Q: What does r2SCAN+rVV10 give for the reaction O-SiH2(NEt2)* → O-SiH3* + EtN=CHMe (β-hydride elimination; following O-H* + SiH2(NEt2)2 → O-SiH2(NEt2)* + HNEt2; the grafted Si is bonded to one O of the surface) on a-SiO2 surface, OH coverage 4.1 nm⁻² (cell cross-section 1.45 nm² parallel to the surface) (remark: one patch of a glass that a learned potential made)?
A: The q_Bader of the reacting Si atom at the TS is 2.96 e, the q_Bader of the reacting C atom at the TS is 0.46 e, the q_Bader of the reacting N atom at the TS is -1.31 e and the q_Bader of the reacting H atom at the TS is -0.45 e.